gaseous Mo(NtBu)2Br, name: bromobis(tert-butylimido)molybdenum; ωB97M-V//ωB97X-D3(BJ); Mo 4d character of the orbital vacated on vertical ionization 64 %; Mo 5s character of the orbital vacated on vertical ionization 18 %; N 2p character of the orbital vacated on vertical ionization 9 %; root-mean-square (RMS) radius of the orbital from which the electron is removed in vertical ionization 1.5 Å
gaseous MoCp2Cl2, name: dichlorobis(cyclopentadienyl)molybdenum; ωB97M-V//ωB97X-D3(BJ); Mo 4d character of the orbital vacated on vertical ionization 67 %; Cl 3p character of the orbital vacated on vertical ionization 15 %; C 2p character of the orbital vacated on vertical ionization 15 %; root-mean-square (RMS) radius of the orbital from which the electron is removed in vertical ionization 1.7 Å
gaseous MoCl4(PMe3)2, name: tetrachlorobis(trimethylphosphine)molybdenum; ωB97M-V//ωB97X-D3(BJ); Mo 4d character of the orbital vacated on vertical ionization 68 %; Cl 3p character of the orbital vacated on vertical ionization 27 %; root-mean-square (RMS) radius of the orbital from which the electron is removed in vertical ionization 1.7 Å